At the LDA on r²SCAN+rVV10 geometries level, Si dopant on the Al sublattice at the (21-30)-plane 180° domain wall in wurtzite AlN (kinked IDB*, kink spacing 2½ cells, migrating by kink motion, charge state +1, one defect per 123 Å² of wall) (remark: not checked against measurements; uncorrected for its images' field, which can attract the wall) shows a barrier for the wall to step through the defect (easier direction) of 1.604 eV, a barrier for the wall to step through the defect (harder direction) of 1.605 eV, a highest overall climb for the wall to pass the defect (easier direction) of 1.613 eV and a highest overall climb for the wall to pass the defect (harder direction) of 1.677 eV.

At the r²SCAN on r²SCAN+rVV10 geometries level, Ta in place of Hf paired with N in place of O at the 180° domain wall on (010) in polar orthorhombic (Pca21) Hf0.5Zr0.5O2 (Pbca-type DW (tetragonal-mode reversal, no polar-layer shift), alternating (001) cation planes, charge state 0, complex at (0, 0, 0) and (0.25, -0.25, -0.25) of the nonpolar parent, 3-coordinate O site, 53 Å² of DW per complex, DW migration with O crossing the cation plane) (remark: not checked against measurements) shows a barrier for the wall to step through the defect (easier direction) of 0.802 eV, a barrier for the wall to step through the defect (harder direction) of 1.110 eV, a highest overall climb for the wall to pass the defect (easier direction) of 0.802 eV, a highest overall climb for the wall to pass the defect (harder direction) of 1.147 eV and a barrier for the same area of wall without the defect of 0.774 eV.

At the r²SCAN on r²SCAN+rVV10 geometries level, Hf dopant on the Al sublattice at the (21-30)-plane 180° domain wall in wurtzite AlN (kinked IDB*, kink spacing 2½ cells, migrating by kink motion, charge state +1, one defect per 123 Å² of wall) (remark: not checked against measurements; uncorrected for its images' field, which can attract the wall) shows a barrier for the wall to step through the defect (easier direction) of 1.064 eV, a barrier for the wall to step through the defect (harder direction) of 1.071 eV, a highest overall climb for the wall to pass the defect (easier direction) of 1.551 eV and a highest overall climb for the wall to pass the defect (harder direction) of 1.551 eV.

According to HSE06 on r²SCAN+rVV10 geometries, Al in place of Ga at the 180° domain wall on (10-10) in wurtzite GaN (the zigzag inversion boundary IDB*, charge 0, one defect per 99 Å² of wall, wall moving held flat) (remark: not checked against measurements) has a barrier for the wall to step through the defect (easier direction) of 3.497 eV, a barrier for the wall to step through the defect (harder direction) of 3.513 eV, a highest overall climb for the wall to pass the defect (easier direction) of 3.497 eV, a highest overall climb for the wall to pass the defect (harder direction) of 3.513 eV and a barrier for the same area of wall without the defect of 3.425 eV.

At the PBEsol on r²SCAN+rVV10 geometries level, La substituting for Hf at the 180° domain wall on (010) in ferroelectric orthorhombic (Pca2_1) HfO2 (tetragonal motif maintained across the boundary, polar layers not offset, defect with charge -1 at (0, 0, 0) in the paraelectric parent cell, 106 Å² of boundary per defect, boundary motion via O ions shifting inside their own cation tetrahedra) (remark: not checked against measurements; uncorrected for its images' field, which can attract the wall) shows a barrier for the wall to step through the defect (easier direction) of 0.128 eV, a barrier for the wall to step through the defect (harder direction) of 0.549 eV, a highest overall climb for the wall to pass the defect (easier direction) of 0.689 eV and a highest overall climb for the wall to pass the defect (harder direction) of 0.873 eV.

At the HSE06 on r²SCAN+rVV10 geometries level, Ge dopant on the Al sublattice at the (21-30)-plane 180° domain wall in wurtzite AlN (kinked IDB*, kink spacing 2½ cells, migrating by kink motion, charge state +1, one defect per 82 Å² of wall) (remark: not checked against measurements; uncorrected for its images' field, which can attract the wall) shows a barrier for the wall to step through the defect (easier direction) of 1.253 eV, a barrier for the wall to step through the defect (harder direction) of 1.255 eV, a highest overall climb for the wall to pass the defect (easier direction) of 1.331 eV and a highest overall climb for the wall to pass the defect (harder direction) of 1.344 eV.

At the r²SCAN+rVV10 level, O dopant on the N sublattice at the (21-30)-plane 180° domain wall in wurtzite AlN (kinked IDB*, kink spacing 2½ cells, migrating by kink motion, charge state +1, one defect per 82 Å² of wall) (remark: not checked against measurements; uncorrected for its images' field, which can attract the wall) shows a barrier for the wall to step through the defect (easier direction) of 0.857 eV, a barrier for the wall to step through the defect (harder direction) of 0.859 eV, a highest overall climb for the wall to pass the defect (easier direction) of 1.166 eV and a highest overall climb for the wall to pass the defect (harder direction) of 1.234 eV.

At the r²SCAN+rVV10 level, a missing O atom at the (010) 180° domain wall of ferroelectric orthorhombic ZrO2 (space group Pca2₁) (locally Pbca boundary, tetragonal motif reversed, polar layers not offset, defect with charge 0 at (0.25, 0.25, 0.25) in the paraelectric parent cell, O site in 4-fold coordination, 54 Å² of boundary per defect, boundary motion via O ions crossing the metal-atom plane) (remark: not checked against measurements) shows a barrier for the wall to step through the defect (easier direction) of 0.685 eV, a barrier for the wall to step through the defect (harder direction) of 0.700 eV, a highest overall climb for the wall to pass the defect (easier direction) of 0.685 eV, a highest overall climb for the wall to pass the defect (harder direction) of 0.700 eV and a barrier for the same area of wall without the defect of 0.656 eV.

At the r²SCAN on r²SCAN+rVV10 geometries level, Sc-for-Ti substitution at the (100) 180° domain wall of tetragonal PbTiO3 (a and b locked to those of SrTiO3, defect with q = -1 at (0.5, 0.5, 0.5) (non-polar parent cell, fractional), A_wall = 65 Å² per defect, flat-wall switching path) (remark: not checked against measurements; uncorrected for its images' field, which can attract the wall) shows a barrier for the wall to step through the defect (easier direction) of 0.200 eV, a barrier for the wall to step through the defect (harder direction) of 0.201 eV, a highest overall climb for the wall to pass the defect (easier direction) of 0.440 eV and a highest overall climb for the wall to pass the defect (harder direction) of 0.440 eV.

According to HSE06 on r²SCAN+rVV10 geometries, Sc dopant on the Al sublattice at the (10-10)-plane 180° domain wall in wurtzite AlN (zigzag IDB*, εxx = εyy = +4% with z along the polar axis, charge q = 0, 1 defect per 94 Å² of domain wall, wall displaced as a flat plane) (remark: not checked against measurements) has a barrier for the wall to step through the defect (easier direction) of 1.846 eV, a barrier for the wall to step through the defect (harder direction) of 2.024 eV, a highest overall climb for the wall to pass the defect (easier direction) of 2.138 eV, a highest overall climb for the wall to pass the defect (harder direction) of 2.145 eV and a barrier for the same area of wall without the defect of 1.975 eV.

At the HSE06 on r²SCAN+rVV10 geometries level, Be dopant on the Zn sublattice at the (21-30)-plane 180° domain wall in wurtzite ZnO (kinked IDB*, kink spacing 2½ cells, migrating by kink motion, charge state 0, one defect per 89 Å² of wall) (remark: not checked against measurements) shows a barrier for the wall to step through the defect (easier direction) of 0.630 eV, a barrier for the wall to step through the defect (harder direction) of 0.633 eV, a highest overall climb for the wall to pass the defect (easier direction) of 0.630 eV, a highest overall climb for the wall to pass the defect (harder direction) of 0.633 eV and a barrier for the same area of wall without the defect of 0.486 eV.

At the PBEsol on r²SCAN+rVV10 geometries level, As dopant on the N sublattice at the (11-20)-plane 180° domain wall in wurtzite AlN (armchair 180° wall, charge state 0, A = 107 Å² per defect, wall moved as a whole and held flat) (remark: not checked against measurements) shows a barrier for the wall to step through the defect (easier direction) of 1.622 eV, a barrier for the wall to step through the defect (harder direction) of 1.622 eV, a highest overall climb for the wall to pass the defect (easier direction) of 2.048 eV, a highest overall climb for the wall to pass the defect (harder direction) of 2.048 eV and a barrier for the same area of wall without the defect of 1.873 eV.